Calculated properties

amorphous InGaZnO4, Zn atom (with a share of the trapped electrons; neighbours O at 1.99, 2.00 and 2.02 Å; nearest metal Ga at 2.44 Å; 1.86 Å from the defect) at an O vacancy holding one H (charge -1; as H on metal; the missing O was bonded to 3 In and 1 Ga; nearest metals Ga at 1.5 Å, Zn at 1.9 Å, Ga at 2.2 Å, Zn at 3.2 Å and Ga at 3.3 Å); r2SCAN ΔSCF (remark: not checked against measurements; a learned potential made the glass; metals trap two of the electrons, and in HSE06 such forms are almost never as stable as charge +1; without the cell's charged background, about 0.2 eV higher per unit of positive charge); Zn 2p BE shift vs. mean Zn BE of the defect-free film: -0.41 eV
amorphous gallium-zinc oxide (1:2 Ga:Zn), Zn atom (neighbours O at 1.92, 2.05, 2.10 and 2.12 Å; nearest metal Ga at 2.76 Å; 2.42 Å from the defect) at an O vacancy (charge +2; the missing O was bonded to 2 Ga and 2 Zn; nearest metals Ga at 2.1 Å, Zn at 2.4 Å, Zn at 2.8 Å, Ga at 3.0 Å and Zn at 3.4 Å); HSE06 ΔSCF on r2SCAN geometries (remark: not checked against measurements; a learned potential made the glass; includes a lasting rearrangement of the glass; without the cell's charged background, about 0.2 eV higher per unit of positive charge); Zn 2p BE shift vs. mean Zn BE of the defect-free film: 0.60 eV